{"compound": "titanium disilicide (TiSi2)", "space_group": "Cmcm", "system": "Fe_Si defect, lowest of the nonequivalent sites, elemental-reference or zero-vacancy-energy bounds for the rich limits, equilibrium with other compounds disregarded", "method": "r2SCAN", "remark": "not checked against measurements", "heat of solution of bulk iron at the Ti-rich limit [eV]": -0.25, "heat of solution of bulk iron at the Si-rich limit [eV]": 0.46}
{"compound": "Ti2AlN", "space_group": "P63/mmc", "system": "Sc_Ti defect", "method": "PBEsol on r2SCAN geometries", "remark": "not checked against measurements", "dissolution energy of Sc with elemental bulk Sc and Ti as reference states [eV]": 0.32}
{"compound": "Mo3Al", "space_group": "Pm-3n", "system": "In_Mo defect", "method": "optB86b-vdW on r2SCAN geometries", "remark": "not checked against measurements", "dissolution energy of In with elemental bulk In and Mo as reference states [eV]": 2.40}